(Zn, Hf)-codoped Al0.75Sc0.25N in the rocksalt structure (4.17% and 4.17% of cation sites, respectively), relaxed lattice parameters and positions (zero stress), one Al32Sc12Hf2Zn2N48 SQS, no configurational averaging / DFT (LDA) (remark: not checked against measurements) / a-axis lattice constant: 4.173 Å